r²SCAN gives Ga2Al2As2O9 (Pbam) a ratio of bulk to shear moduli (K/G) of 1.64, a longitudinal sound velocity of 6.73 km s⁻¹, a transverse sound velocity of 3.91 km s⁻¹, a mean sound velocity v_m of 4.33 km s⁻¹, a Θ_D of 570 K and a κ_L,min of 1.6 W m⁻¹ K⁻¹.
r²SCAN predicts that SrScZn17 (R3m) (remark: metallic, and in good metals electrons carry most of the heat) has a ratio of bulk to shear moduli (K/G) of 1.65, a longitudinal sound velocity of 4.73 km s⁻¹, a transverse sound velocity of 2.74 km s⁻¹, a mean sound velocity v_m of 3.04 km s⁻¹, a Θ_D of 362 K and a κ_L,min of 0.91 W m⁻¹ K⁻¹.
r²SCAN+rVV10 gives Rb2NpS4 (I4/mmm) a ratio of bulk to shear moduli (K/G) of 2.49, a longitudinal sound velocity of 3.52 km s⁻¹, a transverse sound velocity of 1.80 km s⁻¹, a mean sound velocity v_m of 2.02 km s⁻¹, a Θ_D of 192 K and a κ_L,min of 0.40 W m⁻¹ K⁻¹.
r²SCAN predicts that MgFeRh (P4/nmm) (remark: metallic, and in good metals electrons carry most of the heat) has a ratio of bulk to shear moduli (K/G) of 1.45, a longitudinal sound velocity of 5.19 km s⁻¹, a transverse sound velocity of 3.11 km s⁻¹, a mean sound velocity v_m of 3.44 km s⁻¹, a Θ_D of 416 K and a κ_L,min of 1.0 W m⁻¹ K⁻¹.
r²SCAN predicts that Y3NbO7 (C2221) has a ratio of bulk to shear moduli (K/G) of 1.76, a longitudinal sound velocity of 6.93 km s⁻¹, a transverse sound velocity of 3.94 km s⁻¹, a mean sound velocity v_m of 4.38 km s⁻¹, a Θ_D of 550 K and a κ_L,min of 1.5 W m⁻¹ K⁻¹.
r²SCAN predicts that Ca6In5Bi (Cmmm) (remark: metallic, and in good metals electrons carry most of the heat) has a ratio of bulk to shear moduli (K/G) of 1.73, a longitudinal sound velocity of 3.65 km s⁻¹, a transverse sound velocity of 2.08 km s⁻¹, a mean sound velocity v_m of 2.31 km s⁻¹, a Θ_D of 225 K and a κ_L,min of 0.46 W m⁻¹ K⁻¹.
r²SCAN gives MnRu3Al2 (Cmmm) (remark: metallic, and in good metals electrons carry most of the heat) a ratio of bulk to shear moduli (K/G) of 1.71, a longitudinal sound velocity of 6.68 km s⁻¹, a transverse sound velocity of 3.83 km s⁻¹, a mean sound velocity v_m of 4.26 km s⁻¹, a Θ_D of 535 K and a κ_L,min of 1.4 W m⁻¹ K⁻¹.
r²SCAN predicts that YRh3 (P63/mmc) (remark: metallic, and in good metals electrons carry most of the heat) has a ratio of bulk to shear moduli (K/G) of 2.61, a longitudinal sound velocity of 5.32 km s⁻¹, a transverse sound velocity of 2.68 km s⁻¹, a mean sound velocity v_m of 3.01 km s⁻¹, a Θ_D of 347 K and a κ_L,min of 0.90 W m⁻¹ K⁻¹.
r²SCAN predicts that MgHfZnSn (Pmmm) (remark: metallic, and in good metals electrons carry most of the heat) has a ratio of bulk to shear moduli (K/G) of 1.60, a longitudinal sound velocity of 4.41 km s⁻¹, a transverse sound velocity of 2.58 km s⁻¹, a mean sound velocity v_m of 2.86 km s⁻¹, a Θ_D of 317 K and a κ_L,min of 0.74 W m⁻¹ K⁻¹.
r²SCAN gives LaY5Au4 (P4/mmm) (remark: metallic, and in good metals electrons carry most of the heat) a ratio of bulk to shear moduli (K/G) of 2.10, a longitudinal sound velocity of 3.40 km s⁻¹, a transverse sound velocity of 1.83 km s⁻¹, a mean sound velocity v_m of 2.05 km s⁻¹, a Θ_D of 207 K and a κ_L,min of 0.45 W m⁻¹ K⁻¹.
r²SCAN predicts that Mg3RhPd (Cmcm) (remark: metallic, and in good metals electrons carry most of the heat) has a ratio of bulk to shear moduli (K/G) of 1.61, a longitudinal sound velocity of 5.06 km s⁻¹, a transverse sound velocity of 2.95 km s⁻¹, a mean sound velocity v_m of 3.27 km s⁻¹, a Θ_D of 383 K and a κ_L,min of 0.94 W m⁻¹ K⁻¹.
r²SCAN predicts that Ba2Sn3O8 (C2/m) has a ratio of bulk to shear moduli (K/G) of 2.86, a longitudinal sound velocity of 5.11 km s⁻¹, a transverse sound velocity of 2.49 km s⁻¹, a mean sound velocity v_m of 2.80 km s⁻¹, a Θ_D of 329 K and a κ_L,min of 0.88 W m⁻¹ K⁻¹.
r²SCAN+U predicts that Ba2Eu3Cu2Mn2O12 (I4/mmm) (remark: metallic, and in good metals electrons carry most of the heat) has a ratio of bulk to shear moduli (K/G) of 1.80, a longitudinal sound velocity of 5.73 km s⁻¹, a transverse sound velocity of 3.23 km s⁻¹, a mean sound velocity v_m of 3.60 km s⁻¹, a Θ_D of 460 K and a κ_L,min of 1.3 W m⁻¹ K⁻¹.
r²SCAN gives TaCo2Ni (P4/mmm) (remark: metallic, and in good metals electrons carry most of the heat) a ratio of bulk to shear moduli (K/G) of 1.80, a longitudinal sound velocity of 5.90 km s⁻¹, a transverse sound velocity of 3.33 km s⁻¹, a mean sound velocity v_m of 3.71 km s⁻¹, a Θ_D of 484 K and a κ_L,min of 1.3 W m⁻¹ K⁻¹.
r²SCAN gives TiV2Pt9 (P4/mmm) (remark: metallic, and in good metals electrons carry most of the heat) a ratio of bulk to shear moduli (K/G) of 2.18, a longitudinal sound velocity of 4.79 km s⁻¹, a transverse sound velocity of 2.56 km s⁻¹, a mean sound velocity v_m of 2.86 km s⁻¹, a Θ_D of 345 K and a κ_L,min of 0.91 W m⁻¹ K⁻¹.
r²SCAN+rVV10 predicts that skutterudite Sn3Ir2Te3 has a ratio of bulk to shear moduli (K/G) of 1.66, a longitudinal sound velocity of 4.40 km s⁻¹, a transverse sound velocity of 2.55 km s⁻¹, a mean sound velocity v_m of 2.83 km s⁻¹, a Θ_D of 285 K and a κ_L,min of 0.61 W m⁻¹ K⁻¹.
r²SCAN predicts that ZrTiCS (P63mc) (remark: metallic, and in good metals electrons carry most of the heat) has a ratio of bulk to shear moduli (K/G) of 1.42, a longitudinal sound velocity of 7.96 km s⁻¹, a transverse sound velocity of 4.80 km s⁻¹, a mean sound velocity v_m of 5.31 km s⁻¹, a Θ_D of 656 K and a κ_L,min of 1.7 W m⁻¹ K⁻¹.
r²SCAN predicts that NbCuIn (I4mm) (remark: metallic, and in good metals electrons carry most of the heat) has a ratio of bulk to shear moduli (K/G) of 2.16, a longitudinal sound velocity of 5.03 km s⁻¹, a transverse sound velocity of 2.69 km s⁻¹, a mean sound velocity v_m of 3.00 km s⁻¹, a Θ_D of 349 K and a κ_L,min of 0.88 W m⁻¹ K⁻¹.
r²SCAN predicts that HfTi2Ni3PdAs4 (Pm) (remark: metallic, and in good metals electrons carry most of the heat) has a ratio of bulk to shear moduli (K/G) of 2.11, a longitudinal sound velocity of 5.34 km s⁻¹, a transverse sound velocity of 2.88 km s⁻¹, a mean sound velocity v_m of 3.21 km s⁻¹, a Θ_D of 384 K and a κ_L,min of 1.0 W m⁻¹ K⁻¹.
r²SCAN predicts that CeNi4B (P6/mmm) (remark: metallic, and in good metals electrons carry most of the heat) has a ratio of bulk to shear moduli (K/G) of 2.17, a longitudinal sound velocity of 5.61 km s⁻¹, a transverse sound velocity of 3.00 km s⁻¹, a mean sound velocity v_m of 3.35 km s⁻¹, a Θ_D of 431 K and a κ_L,min of 1.2 W m⁻¹ K⁻¹.
r²SCAN gives LaAuSn (P63mc) (remark: metallic, and in good metals electrons carry most of the heat) a ratio of bulk to shear moduli (K/G) of 2.02, a longitudinal sound velocity of 3.58 km s⁻¹, a transverse sound velocity of 1.95 km s⁻¹, a mean sound velocity v_m of 2.18 km s⁻¹, a Θ_D of 218 K and a κ_L,min of 0.47 W m⁻¹ K⁻¹.
r²SCAN gives V4Mo2Al3 (C2/m) (remark: metallic, and in good metals electrons carry most of the heat) a ratio of bulk to shear moduli (K/G) of 2.00, a longitudinal sound velocity of 6.35 km s⁻¹, a transverse sound velocity of 3.48 km s⁻¹, a mean sound velocity v_m of 3.88 km s⁻¹, a Θ_D of 473 K and a κ_L,min of 1.2 W m⁻¹ K⁻¹.
r²SCAN gives NaBaZrF7 (Pnma) a ratio of bulk to shear moduli (K/G) of 2.02, a longitudinal sound velocity of 4.39 km s⁻¹, a transverse sound velocity of 2.40 km s⁻¹, a mean sound velocity v_m of 2.67 km s⁻¹, a Θ_D of 330 K and a κ_L,min of 0.88 W m⁻¹ K⁻¹.
r²SCAN gives Sr6ZnIn5 (Cmmm) (remark: metallic, and in good metals electrons carry most of the heat) a ratio of bulk to shear moduli (K/G) of 1.59, a longitudinal sound velocity of 3.37 km s⁻¹, a transverse sound velocity of 1.97 km s⁻¹, a mean sound velocity v_m of 2.19 km s⁻¹, a Θ_D of 203 K and a κ_L,min of 0.40 W m⁻¹ K⁻¹.